compound	system	functional	remark	Fermi contact term for ⁶⁹Ga [MHz]	b(⁶⁹Ga) (axial hf term, A∥ = a + 2b) [MHz]
wurtzite GaN	K atom occupying a Ga lattice site (KGa), charge 0, spin 1, about Cs symmetry, nucleus: Ga with 4 N at 1.92 to 1.94 Å, 1.94 Å from the atom with the most spin, mean of 2 alike	PBEsol on HSE06 geometries	the isotropic part lacks core polarization	-33.3	-0.57